Compound	Symmetry	Functional	Cohesive energy [eV/atom]
NaMgBN₂	I4̄m2	AFQMC	4.475